Computed values

r²SCAN shifted to the HSE06 gap gives Eu$_2$Be$_2$SiO$_7$ (space group P$\bar{4}$2$_1$m) a refractive index at 589 nm (E ⊥ c) of 1.94 and an index of refraction along c at a wavelength of 589 nm of 1.82.
r²SCAN shifted to the HSE06 gap predicts that La2CuPtO6 (space group P21/m) has an index of refraction along c at a wavelength of 589 nm of 2.64, a refractive index n along [100] at λ = 589 nm of 2.91 and a refractive index along the b axis at 589 nm of 2.92.
r²SCAN+rVV10 shifted to the HSE06 gap predicts that B2S3 (space group R-3c) has a refractive index at 589 nm (E ⊥ c) of 2.95 and an index of refraction along c at a wavelength of 589 nm of 1.92.
r²SCAN+U shifted to the HSE06 gap predicts that DyFeO3 (space group Pnma) has a refractive index n along [100] at λ = 589 nm of 2.28, a refractive index along the b axis at 589 nm of 2.23 and an index of refraction along c at a wavelength of 589 nm of 2.26.
r²SCAN shifted to the HSE06 gap gives HgZnS$_2$ (space group Pmn2$_1$) a refractive index n along [100] at λ = 589 nm of 2.70, a refractive index along the b axis at 589 nm of 2.85 and an index of refraction along c at a wavelength of 589 nm of 2.79.
r²SCAN shifted to the HSE06 gap predicts that Ca2ScAlS5 (space group Cmc21) has a refractive index n along [100] at λ = 589 nm of 2.45, a refractive index along the b axis at 589 nm of 2.42 and an index of refraction along c at a wavelength of 589 nm of 2.42.
r²SCAN shifted to the HSE06 gap gives LaWO$_4$F (space group C2/m) a refractive index along the b axis at 589 nm of 1.74, a refractive index at 589 nm for light polarized almost perpendicular to the bc plane of 1.79 and a refractive index at 589 nm at 6° to the c axis of 1.80.
r²SCAN+U+rVV10 shifted to the HSE06 gap predicts that WSe$_6$ICl$_6$ (space group P$\bar{1}$) has a refractive index at 589 nm in a direction 30° from the a axis of 2.52, a refractive index at 589 nm at 25° to the c axis of 2.66 and a n(589 nm) at 43° from the b axis of 3.38.
r²SCAN+rVV10 shifted to the HSE06 gap predicts that VW2Se2S4 (space group P3m1) has a refractive index at 589 nm (E ⊥ c) of 4.05 and an index of refraction along c at a wavelength of 589 nm of 3.12.
r²SCAN shifted to the HSE06 gap predicts that Rb$_3$OsH$_7$ (space group Fmm2) has a refractive index n along [100] at λ = 589 nm of 1.83, a refractive index along the b axis at 589 nm of 1.87 and an index of refraction along c at a wavelength of 589 nm of 1.83.
r²SCAN+rVV10 shifted to the HSE06 gap gives SrCaTe4 (space group P4/nbm) a refractive index at 589 nm (E ⊥ c) of 4.43 and an index of refraction along c at a wavelength of 589 nm of 2.83.
r²SCAN+rVV10 shifted to the HSE06 gap predicts that ReH$_6$Cl$_{12}$ (space group P$\bar{1}$) has a refractive index at 589 nm in a direction 12° from the a axis of 2.08, a n(589 nm) at 17° from the b axis of 2.32 and a refractive index at 589 nm approximately along c* of 2.47.
r²SCAN+rVV10 shifted to the HSE06 gap gives Na$_2$CeSbSe$_4$ (space group P2/m) a refractive index at 589 nm approximately along c* of 2.60, a refractive index at 589 nm in a direction 3° from the a axis of 2.87 and a refractive index along the b axis at 589 nm of 2.94.
r²SCAN+rVV10 shifted to the HSE06 gap gives C$_{14}$H$_{16}$N$_2$O$_6$S$_2$ (space group P2$_1$/c) a refractive index at 589 nm in a direction 53° from the a axis of 1.68, a refractive index along the b axis at 589 nm of 1.83 and a refractive index at 589 nm at 28° to the c axis of 1.84.
r²SCAN+rVV10 shifted to the HSE06 gap gives CaBiBS$_4$ (space group C2/m) a refractive index at 589 nm in a direction 41° from the a axis of 2.46, a refractive index at 589 nm at 23° to the c axis of 2.71 and a refractive index along the b axis at 589 nm of 2.99.
r²SCAN shifted to the HSE06 gap gives Ag4P2S7 (space group C2/c) a refractive index along the b axis at 589 nm of 2.57, a refractive index at 589 nm at 50° to the c axis of 2.58 and a refractive index at 589 nm in a direction 34° from the a axis of 2.66.
r²SCAN+rVV10 shifted to the HSE06 gap gives C₁₃H₁₁CdNO₇ (space group P1̄, triclinic) a refractive index at 589 nm in a direction 35° from the a axis of 1.66, a refractive index at 589 nm at 42° to the c axis of 1.84 and a refractive index at 589 nm at 48° to the c axis of 2.16.
r²SCAN+U+rVV10 shifted to the HSE06 gap predicts that CoZrBr$_6$ (space group C2/c) has an index of refraction along c at a wavelength of 589 nm of 2.14, a refractive index along the b axis at 589 nm of 2.20 and a refractive index n along [100] at λ = 589 nm of 2.21.
r²SCAN shifted to the HSE06 gap predicts that CaAgScF$_6$ (space group P4$_2$nm) has a refractive index at 589 nm (E ⊥ c) of 1.50 and an index of refraction along c at a wavelength of 589 nm of 1.52.
r²SCAN+rVV10 shifted to the HSE06 gap gives Ba$_2$PaBr$_8$ (space group C2/m) a refractive index along the b axis at 589 nm of 1.74, a refractive index at 589 nm in a direction 29° from the a axis of 1.75 and a refractive index at 589 nm at 25° to the c axis of 1.78.
r²SCAN+rVV10 shifted to the HSE06 gap gives Cs$_2$VPoSe$_2$ (space group C2/m) a refractive index along the b axis at 589 nm of 2.16, a refractive index at 589 nm in a direction 20° from the a axis of 2.54 and a refractive index at 589 nm at 15° to the c axis of 2.96.
r²SCAN+rVV10 shifted to the HSE06 gap predicts that TlH$_3$Cl$_6$ (space group R3m) has a refractive index at 589 nm (E ⊥ c) of 1.71 and an index of refraction along c at a wavelength of 589 nm of 1.83.
r²SCAN+U shifted to the HSE06 gap predicts that BiCoSnO$_5$ (space group C2/c) has a refractive index at 589 nm at 30° to the c axis of 2.25, a refractive index at 589 nm in a direction 54° from the a axis of 2.35 and a refractive index along the b axis at 589 nm of 2.43.
r²SCAN+rVV10 shifted to the HSE06 gap gives C$_{16}$H$_{10}$ClNO$_2$ (space group P$\bar{1}$) a refractive index at 589 nm in a direction 23° from the a axis of 1.60, a refractive index at 589 nm at 51° to the c axis of 2.10 and a refractive index at 589 nm at 41° to the c axis of 2.18.
r²SCAN shifted to the HSE06 gap predicts that LaTiNbO$_6$ (space group C2) has a refractive index at 589 nm for light polarized almost perpendicular to the bc plane of 2.10, a refractive index along the b axis at 589 nm of 2.21 and a refractive index at 589 nm at 8° to the c axis of 2.24.
r²SCAN+U shifted to the HSE06 gap gives FePtPaO$_6$ (space group P$\bar{3}$1c) a refractive index at 589 nm (E ⊥ c) of 2.72 and an index of refraction along c at a wavelength of 589 nm of 2.56.
r²SCAN+U shifted to the HSE06 gap predicts that BaWF$_6$ (space group C2/m) has a refractive index at 589 nm at 44° to the c axis of 1.58, a refractive index along the b axis at 589 nm of 1.63 and a refractive index at 589 nm in a direction 19° from the a axis of 1.64.
r²SCAN shifted to the HSE06 gap + SOC predicts that TlSr$_2$AtO$_6$ (space group R3) has a refractive index at 589 nm (E ⊥ c) of 3.18 and an index of refraction along c at a wavelength of 589 nm of 3.08.
r²SCAN shifted to the HSE06 gap gives Cs2K2RuO4 (space group C2/m) a refractive index at 589 nm at 28° to the c axis of 1.94, a n(589 nm) at 56° from the b axis of 2.16 and a n(589 nm) at 39° from the b axis of 2.39.
r²SCAN+rVV10 shifted to the HSE06 gap predicts that Cs$_6$K$_3$GaSb$_4$ (space group P6$_3$/mmc) has a refractive index at 589 nm (E ⊥ c) of 3.43 and an index of refraction along c at a wavelength of 589 nm of 2.69.
r²SCAN shifted to the HSE06 gap gives praseodymium orthoborate (space group Pnma) a refractive index n along [100] at λ = 589 nm of 1.81, a refractive index along the b axis at 589 nm of 1.89 and an index of refraction along c at a wavelength of 589 nm of 1.89.
r²SCAN+rVV10 shifted to the HSE06 gap predicts that antimony(V) fluoride (space group C2/c) has a refractive index at 589 nm at 45° to the c axis of 1.47, a refractive index along the b axis at 589 nm of 1.49 and a refractive index at 589 nm in a direction 29° from the a axis of 1.50.